Simulation summary

Calculations on a Zn atom (neighbours O at 1.78, 1.79 and 2.34 Å; nearest metal In at 2.96 Å; 2.69 Å from the defect) at an O vacancy (charge +1; the missing O was bonded to 2 In and 1 Zn; nearest metals In at 2.0 Å, In at 2.5 Å, Zn at 2.7 Å, Ga at 3.3 Å and In at 3.6 Å) in low-density amorphous InGaZnO4 (4.75 g/cm³) with LAK on r2SCAN geometries (remark: not checked against measurements; a learned potential made the glass; the isotropic part lacks core polarization; this form is never the stable one in HSE06) yield an isotropic HFCC of ⁶⁷Zn of -41.9 MHz, a principal ⁶⁷Zn HFCC (smallest in magnitude) of -36.1 MHz, a ⁶⁷Zn hyperfine principal value (intermediate in magnitude) of -40.0 MHz and a largest-magnitude ⁶⁷Zn A-tensor principal component of -49.6 MHz.